formula & symmetry & functional & remark & E_mix (ref. LiLuS2 and NaLuS2, both R-3m) [meV/atom] \\
\hline
NaLi2Lu3S6 & C2/m & HSE06 & doubtful: it includes the strain energy of another functional's geometry & 9.982 \\